Simulation summary

[HSE06 on r2SCAN geometries] amorphous form of InGaZnO4, O atom (bonded to 1 In, 1 Ga and 1 Zn; 1.76 Å from the defect) at interstitial H (charge +1; as a hydroxyl; nearest metals Ga at 2.5 Å, Zn at 2.5 Å, Zn at 2.5 Å, Zn at 2.6 Å and Ga at 3.0 Å) (remark: such values missed their lab check; a learned potential made the glass): ¹⁷O quadrupolar coupling constant C_Q = -3.43 MHz